With r2SCAN+rVV10, we obtain for Pb grown pseudomorphically on the clean TaC(100) surface (2 monolayers) a Φ of 3.70 eV, a nearest-neighbour distance between first-layer atoms and substrate Ta atoms of 3.15 Å, a QTAIM (Bader) charge per atom of the first layer of -0.08 e and a surface-layer spin moment per atom, magnitude, from Hirshfeld analysis of 0.00 Bohr magnetons. With r2SCAN+rVV10, we obtain for pseudomorphic Ta on clean cubic TaN(100) (1 monolayer) (remark: depends on the slab's thickness, as the crystal is unstable; a soft, vacancy-free slab, unlike the real crystal; the slab's layers can slide, which moves energies by 0.2 eV) a Φ of 4.77 eV, a nearest-neighbour distance between first-layer atoms and substrate N atoms of 2.14 Å, a QTAIM (Bader) charge per atom of the first layer of 0.33 e, a surface-layer spin moment per atom, magnitude, from Hirshfeld analysis of 0.00 Bohr magnetons and an E_d − E_F of the surface layer of 0.78 eV. Calculations on an adlayer of C6H6 on Si-terminated C49-TiSi2(021) (axes a < c < b) (1.9 nm² cell) with rev-vdW-DF2 (remark: the surface itself rearranges; at best metastable in rev-vdW-DF2; a forced packing, past saturation) yield an electron work function at a surface coverage of 3.2 nm⁻² of 4.10 eV and an average net Bader charge on each adsorbate at 3.2 nm^-2 of -0.61 e. With r2SCAN+rVV10, we obtain for initially bare TiN(100), after adsorbing 5.6 H per nm² (0.71 nm² cell) (remark: a rebuilt layer, which a real surface needn't reach) a work function Φ of 3.35 eV and a change in work function from the unmodified surface of 0.55 eV. With RPBE on rescaled r2SCAN geometries, we obtain for a freestanding 1.06-nm-thick (110)-oriented thin film of AlIr (Pm-3m) (5 atomic layers, with 7.9 F atoms/nm² adsorbed in an ordered layer on the top face) (remark: this method missed its lab check on elements' work functions) a (Φ_top + Φ_bottom)/2 of 5.44 eV. With rev-vdW-DF2, we obtain for an adsorbed layer of fluorine atoms on the N termination of epsilon-TaN(10-11) (1.12 nm² cell) an electron work function at a surface coverage of 10.7 nm⁻² of 5.86 eV, an average net Bader charge on each adsorbate at 10.7 nm^-2 of -0.69 e, an electron work function at a surface coverage of 12.5 nm⁻² of 6.18 eV and an average net Bader charge on each adsorbate at 12.5 nm^-2 of -0.68 e. With rev-vdW-DF2, we obtain for OH on Mo(321) (1.11 nm² cell) (remark: at best metastable in rev-vdW-DF2) an electron work function at a surface coverage of 16.2 nm⁻² of 3.04 eV and an average net Bader charge on each adsorbate at 16.2 nm^-2 of -0.59 e. With PBEsol on rescaled r2SCAN geometries, we obtain for a freestanding 4.12-nm-thick (0001)-oriented thin film of tungsten carbide (WC) (P-6m2) (29 atomic layers, both faces W-terminated) (remark: this method missed its lab check on elements' work functions) a work function Φ of 5.03 eV.